Mo-on-Mo(321) thermal ALD with (C5H5)Mo(CO)2NO dosed before H2O in each cycle, doses: 10 Pa for 2 s then 100 Pa for 10 s, with 5 s purges; a mean-field microkinetic model on rev-vdW-DF2 (worse than guessing on published processes) (remark: this model missed its lab check; every site acts as a step edge in the model; the model has no sink for the precursor's carbon, so any that stays limits growth; saturation is unsure, as dense layers rebuild the surface; self-limited growth, with solid Mo2C favoured); net Mo deposition per ALD cycle at 300 °C 2.9 atoms/nm²